Simulation summary

crystal  system  functional  electron affinity (EA) [eV]
PuBr3  two-dimensional structure  BLYP+U  3.9